First-principles data

Calculations on CaAgCl4 (I4_1md, no. 109) with r2SCAN+rVV10 yield a 4d orbital population per Ag atom (occupied states) of 9.5, a mean energy of the filled silver 4d states measured from the valence band edge of -3.20 eV, a 3p orbital population per Cl atom (occupied states) of 5.6 and a mean energy of the filled chlorine 3p states measured from the valence band edge of -2.16 eV.
With DFT-r2SCAN, we obtain for Ti2NiGa (P4/mmm) a 3d orbital population per Ti atom (occupied states) of 3.0, a mean energy of the filled titanium 3d states measured from the Fermi level of -1.83 eV, a 3d orbital population per Ni atom (occupied states) of 8.8, a mean energy of the filled nickel 3d states measured from the Fermi level of -2.39 eV, a 4s orbital population per Ga atom (occupied states) of 1.1 and a mean energy of the filled gallium 4s states measured from the Fermi level of -6.94 eV.
With DFT-r2SCAN, we obtain for Ba2CuIn3 (Cm, no. 8) a 5p orbital population per Ba atom (occupied states) of 5.9, a mean energy of the filled barium 5p states measured from the Fermi level of -13.97 eV, a 3d orbital population per Cu atom (occupied states) of 9.8, a mean energy of the filled copper 3d states measured from the Fermi level of -2.59 eV, a 5s orbital population per In atom (occupied states) of 1.4 and a mean energy of the filled indium 5s states measured from the Fermi level of -5.28 eV.
Calculations on C24H30Fe4O14 (P-1, no. 2) with r2SCAN+rVV10 yield a 2p orbital population per O atom (occupied states) of 4.8 and a mean energy of the filled oxygen 2p states measured from the valence band edge of -5.26 eV.
Calculations on C13H9Fe2NO6S (P-1, no. 2) with r2SCAN+rVV10 yield a 2p orbital population per C atom (occupied states) of 2.5, a mean energy of the filled carbon 2p states measured from the valence band edge of -5.77 eV, a 2p orbital population per O atom (occupied states) of 4.4, a mean energy of the filled oxygen 2p states measured from the valence band edge of -6.40 eV, a 3p orbital population per S atom (occupied states) of 4.2 and a mean energy of the filled sulfur 3p states measured from the valence band edge of -3.25 eV.
Calculations on Ba2Pd2Au (Immm, no. 71) with DFT-r2SCAN yield a 5p orbital population per Ba atom (occupied states) of 6.0, a mean energy of the filled barium 5p states measured from the Fermi level of -14.15 eV, a 4d orbital population per Pd atom (occupied states) of 9.6, a mean energy of the filled palladium 4d states measured from the Fermi level of -2.66 eV, a 5d orbital population per Au atom (occupied states) of 9.8 and a mean energy of the filled gold 5d states measured from the Fermi level of -4.64 eV.
With DFT-r2SCAN, we obtain for Ir4PdAl5 (P4/mmm, no. 123) a 5d orbital population per Ir atom (occupied states) of 8.2, a mean energy of the filled iridium 5d states measured from the Fermi level of -3.92 eV, a 4d orbital population per Pd atom (occupied states) of 9.4, a mean energy of the filled palladium 4d states measured from the Fermi level of -4.14 eV, a 3p orbital population per Al atom (occupied states) of 2.1 and a mean energy of the filled aluminum 3p states measured from the Fermi level of -5.29 eV.
Calculations on cobalt pyroarsenate (Co2As2O7) (P-1, no. 2) with r2SCAN+U yield a 2p orbital population per O atom (occupied states) of 5.0 and a mean energy of the filled oxygen 2p states measured from the valence band edge of -3.67 eV.